First-principles data

We ran r2SCAN+rVV10, for the best-conducting or the mean polarisation on Nb3Bi (Pm-3n) (remark: above a zero of ε1 at 0.13 eV that is too damped to count) and found that its lowest plasmon energy ħω_p (highest-conductivity or averaged polarization) is 19.77 eV.

We ran r2SCAN, for the best-conducting or the mean polarisation on La10Si8O3 (P6/mmm, no. 191) (remark: above a zero of ε1 at 0.84 eV that is too damped to count) and found that its lowest plasmon energy ħω_p (highest-conductivity or averaged polarization) is 13.35 eV.

We ran r2SCAN, for the best-conducting or the mean polarisation on La4GeSbTe2 (P2/m, no. 10) and found that its lowest plasmon energy ħω_p (highest-conductivity or averaged polarization) is 0.84 eV.

When La2CCl (R-3m, no. 166) is calculated with r2SCAN, for the best-conducting or the mean polarisation (remark: above a zero of ε1 at 1.47 eV that is too damped to count), the lowest plasmon energy ħω_p (highest-conductivity or averaged polarization) is 11.34 eV.

We ran r2SCAN+rVV10, for the best-conducting or the mean polarisation on CaBi2 (Cmcm, no. 63) and found that its lowest plasmon energy ħω_p (highest-conductivity or averaged polarization) is 12.84 eV.

We ran r2SCAN+rVV10, for the best-conducting or the mean polarisation on KBaCu2Te4 (I4mm, no. 107) and found that its lowest plasmon energy ħω_p (highest-conductivity or averaged polarization) is 2.18 eV.

When Sc5Ge3 (P6_3/mcm, no. 193) is calculated with r2SCAN, for the best-conducting or the mean polarisation (remark: above a zero of ε1 at 0.39 eV that is too damped to count), the lowest plasmon energy ħω_p (highest-conductivity or averaged polarization) is 15.65 eV.

When Hf4CoGa (F-43m, no. 216) is calculated with r2SCAN, for the best-conducting or the mean polarisation (remark: above a zero of ε1 at 1.02 eV that is too damped to count), the lowest plasmon energy ħω_p (highest-conductivity or averaged polarization) is 17.29 eV.

We ran r2SCAN, for the best-conducting or the mean polarisation on rocksalt LaSe (remark: above a zero of ε1 at 2.05 eV that is too damped to count) and found that its lowest plasmon energy ħω_p (highest-conductivity or averaged polarization) is 11.33 eV.

When Li2AuSn (F-43m, no. 216) is calculated with r2SCAN, for the best-conducting or the mean polarisation, the lowest plasmon energy ħω_p (highest-conductivity or averaged polarization) is 2.27 eV.

We ran r2SCAN, for the best-conducting or the mean polarisation on ScNiGe (Pnma, no. 62) (remark: above a zero of ε1 at 1.19 eV that is too damped to count) and found that its lowest plasmon energy ħω_p (highest-conductivity or averaged polarization) is 16.86 eV.

We ran r2SCAN, for the best-conducting or the mean polarisation on Co3Ni7 (C2/m, no. 12) (remark: above a zero of ε1 at 5.97 eV that is too damped to count) and found that its lowest plasmon energy ħω_p (highest-conductivity or averaged polarization) is 11.60 eV.

We ran r2SCAN, for the best-conducting or the mean polarisation on ScRuGe (P-62m, no. 189) (remark: above a zero of ε1 at 0.63 eV that is too damped to count) and found that its lowest plasmon energy ħω_p (highest-conductivity or averaged polarization) is 19.10 eV.

We ran r2SCAN, for the best-conducting or the mean polarisation on La5Ge3 (P6_3/mcm, no. 193) (remark: above a zero of ε1 at 0.31 eV that is too damped to count) and found that its lowest plasmon energy ħω_p (highest-conductivity or averaged polarization) is 8.96 eV.

We ran r2SCAN, for the best-conducting or the mean polarisation on ThTc2Si2 (I4/mmm, no. 139) (remark: above a zero of ε1 at 1.99 eV that is too damped to count) and found that its lowest plasmon energy ħω_p (highest-conductivity or averaged polarization) is 6.37 eV.

We ran r2SCAN, for the best-conducting or the mean polarisation on Dy3Al4 (P-4m2, no. 115) (remark: above a zero of ε1 at 0.90 eV that is too damped to count) and found that its lowest plasmon energy ħω_p (highest-conductivity or averaged polarization) is 13.33 eV.

When Ti5Tl (Cmmm, no. 65) is calculated with r2SCAN, for the best-conducting or the mean polarisation (remark: above a zero of ε1 at 0.37 eV that is too damped to count), the lowest plasmon energy ħω_p (highest-conductivity or averaged polarization) is 16.58 eV.

When TaVC (P2/m) is calculated with r2SCAN+rVV10, for the best-conducting or the mean polarisation (remark: above a zero of ε1 at 0.56 eV that is too damped to count), the lowest plasmon energy ħω_p (highest-conductivity or averaged polarization) is 22.80 eV.

When HfMoSi (Pnma, no. 62) is calculated with r2SCAN, for the best-conducting or the mean polarisation (remark: above a zero of ε1 at 1.14 eV that is too damped to count), the lowest plasmon energy ħω_p (highest-conductivity or averaged polarization) is 20.21 eV.

When BaY2O2 (I4/mmm, no. 139) is calculated with r2SCAN+rVV10, for the best-conducting or the mean polarisation (remark: above a zero of ε1 at 0.40 eV that is too damped to count), the lowest plasmon energy ħω_p (highest-conductivity or averaged polarization) is 11.51 eV.

When ScPdGe (P-62m, no. 189) is calculated with r2SCAN, for the best-conducting or the mean polarisation (remark: above a zero of ε1 at 1.58 eV that is too damped to count), the lowest plasmon energy ħω_p (highest-conductivity or averaged polarization) is 15.98 eV.

When Li5Ti8O16 (P1, no. 1) is calculated with r2SCAN, for the best-conducting or the mean polarisation (remark: above a zero of ε1 at 1.05 eV that is too damped to count), the lowest plasmon energy ħω_p (highest-conductivity or averaged polarization) is 10.34 eV.

We ran r2SCAN, for the best-conducting or the mean polarisation on Hf3Co2Si3 (Cmcm, no. 63) (remark: above a zero of ε1 at 0.68 eV that is too damped to count) and found that its lowest plasmon energy ħω_p (highest-conductivity or averaged polarization) is 19.62 eV.

We ran r2SCAN+rVV10, for the best-conducting or the mean polarisation on Nb2Mo (I4/mmm, no. 139) (remark: above a zero of ε1 at 2.25 eV that is too damped to count) and found that its lowest plasmon energy ħω_p (highest-conductivity or averaged polarization) is 11.03 eV.